formula & space group & system & functional & remark & result \\
\hline
V$_{3}$Cr$_{2}$ & I4/mmm, No. 139 & - & PBEsol & without LO-TO splitting & top zone-centre optical mode 313 cm⁻¹ \\
ScTiP & P4/nmm, No. 129 & - & PET-OMAD-S (machine-learned potential) & without LO-TO splitting & top zone-centre optical mode 355 cm⁻¹ \\
La$_{2}$CuGa$_{4}$Al$_{3}$ & P$\bar{4}$m2, No. 115 & - & r²SCAN & - & a 4.339 angstrom; c lattice constant 10.58 angstrom \\
VAl$_{5}$ & - & (10$\bar{1}$0) thin film, ~13 Å thick ({11-20} of the parent hexagonal lattice), outermost Al replaced by In & HSE03 & doubtful & workfunction 4.02 eV \\
Zr$_{4}$Cu$_{4}$Si$_{3}$GeAs$_{4}$ & I$\bar{4}$2m, No. 121 & - & PET-OMat-S (machine-learned potential) & - & ΔH$_{f}$ -0.61 eV per atom \\
double perovskite Cs$_{2}$NaBiCl$_{6}$ & - & neutral bismuth interstitial, 30-atom supercell, elemental reference states & r²SCAN+D4 & - & defect formation enthalpy ΔH$_{f}$ 4.00 eV \\
TiMo3Si2C6 & P3m1 & B substituting for C (site 5 of 6), 1 in 24 & r²SCAN & doubtful: the cells may differ in a second way, such as a distortion that only some of them made, so their differences needn't come from the stated change & DOS within ~0.4 eV of E$_{F}$ 0.398 states/eV per atom \\
alpha-Ga$_{2}$O$_{3}$ & R$\bar{3}$c, No. 167 & hydrogen dopant on an oxygen site, substituted fraction x = 1/24 & r²SCAN & - & a 5.015 angstrom; c lattice constant 13.50 angstrom; mean dopant–neighbour distance over the 4 closest atoms 2.133 angstrom; ΔV$_{atom}$/V$_{atom}$ 1.474 % \\
Pb$_{4}$SnS$_{3}$Se$_{2}$ & Imm2, No. 44 & - & revTPSS & doubtful: it includes the strain energy of another functional's geometry & ΔH$_{f}$ -0.54 eV per atom \\
(010) Cd$_{3}$HgSe$_{4}$ surface & Pmn2$_{1}$, No. 31 & 14.9 Å thin film & PBEsol & - & surface formation energy 0.24 J/m^2 \\
gamma′-Ni$_{3}$Al & - & lithium dopant on a nickel site, substituted fraction x = 1/24 & r²SCAN & - & substitutional energy 0.61 eV \\
auricupride (AuCu$_{3}$) & - & bismuth dopant on a gold site, substituted fraction x = 1/8 & HSE06 & - & DOS within ~0.4 eV of E$_{F}$ 0.224 states/eV per atom \\
(010) LaY$_{2}$ScO$_{6}$ surface & Cm, No. 8 & 3.7 Å thin film & PBEsol & - & surface formation energy 0.99 J/m^2 \\
Mg2GaAl2 & P2/m & (001) surface, 6.9 Å film & PBEsol & - & surface formation energy 0.93 J/m^2 \\
MnAl2Ge & Cmcm & (001) surface, 3.9 Å film & HSE06 & doubtful & workfunction 4.05 eV \\
Ir$_{2}$ZnAl & P4/mmm, No. 123 & - & SevenNet-0 (machine-learned potential) & - & c$_{44}$ 54.16 GPa; Poisson's ratio ν$_{H}$ in the Hill approximation 0.431; aggregate compressional wave velocity V$_{P}$ 4.508 km/s; aggregate shear-wave velocity V$_{S}$ 1.566 km/s; Θ$_{D}$ (elastic) 219.2 K \\